r2SCAN+rVV10 gives the reaction BuSH → SBu* + H* (by S-H scission, opening one of the surface's Si-O bonds; BuSH = butanethiol) on α-cristobalite SiO2(101) slab terminated with OCH3 at 4.9 groups/nm² (cell footprint 1.63 nm²) (remark: not checked against measurements) a reaction energy to the adsorbed products relative to the separated reactants (annealed surface) of 0.99 eV.
HSE06 ΔSCF on r2SCAN geometries predicts that a Ga atom (with a share of the trapped electrons; neighbours O at 1.92, 1.97 and 1.98 Å; nearest metal Ga at 2.60 Å; 2.16 Å from the defect) at an O vacancy holding one H (charge -1; as H on metal; the missing O was bonded to 1 In, 1 Ga and 1 Zn; nearest metals Zn at 2.0 Å, In at 2.1 Å, Ga at 2.2 Å, Ga at 2.6 Å and Ga at 2.9 Å) in InGaZnO4 in the amorphous phase (remark: not checked against measurements; a learned potential made the glass; it may ionize in a larger cell; metals trap two of the electrons, and in HSE06 such forms are almost never as stable as charge +1; without the cell's charged background, about 0.2 eV higher per unit of positive charge) has a XPS chemical shift ΔEb of the Ga 2p level relative to its mean in the defect-free film of -0.74 eV.
transition-state theory on optB88-vdW//r2SCAN+rVV10 gives HfCl4 adsorbed on a full inhibitor layer of hexanethiol (bound by HexSH + OH* → C6H13S* + H2O; 4.2 per nm²), less one molecule per cell, on a-HfO2 with an OH site density of 6.7 sites/nm² (cell footprint 1.19 nm²) (remark: not checked against measurements; one patch of a glass that a learned potential made; with estimated vibrations) an Arrhenius Ea for molecular desorption at 250 °C of 1.73 eV, a log10 of the molecular desorption rate constant in s⁻¹ at 150 °C of -2.9, a log10 of the molecular desorption rate constant in s⁻¹ at 250 °C of 1.1 and a log10 of the molecular desorption rate constant in s⁻¹ at 350 °C of 3.7.
RPBE//rev-vdW-DF2 predicts that Zn(C2H5)(hfac) adsorbed on Ru(0001) (hfac: hexafluoroacetylacetonate) (remark: the same calculation in rev-vdW-DF2 missed its lab check) has an adsorption energy E_ads (negative = bound) of -0.13 eV and an E_form (ref. Zn(s), CH4(g), H2O(g), HF(g), H2(g)) of 12.73 eV.